DFT results

transition-state theory on r2SCAN+rVV10 (no better than guessing on published processes) gives the initial uptake of (1,3-cyclohexadiene)(methylcyclopentadienyl)iridium with no inhibitor on clean Ru(0001) compared with amorphous SiO2 with an OH density of 4.1 nm⁻² (precursor pressure at the surface 10 Pa) (remark: this method missed its lab check on sticking probabilities; first steps on ideal surfaces, not a film's selectivity; one patch of a glass that a learned potential made; the limits are for a further step that takes 1 s or no time; the slab has a lower form; this approach missed its lab check on selectivity; uptake on Ru(0001) may be too high) a lower limit of log10 of the uptake rate on Ru(0001) over that on SiO2 (150 °C) of 4.3, a lower limit of log10 of the uptake rate on Ru(0001) over that on SiO2 (250 °C) of 4.7, a lower limit of log10 of the uptake rate on Ru(0001) over that on SiO2 (350 °C) of 4.9, a upper limit of log10 of the uptake rate on Ru(0001) over that on SiO2 (150 °C) of 6.3, a upper limit of log10 of the uptake rate on Ru(0001) over that on SiO2 (250 °C) of 8.7 and a upper limit of log10 of the uptake rate on Ru(0001) over that on SiO2 (350 °C) of 10.4.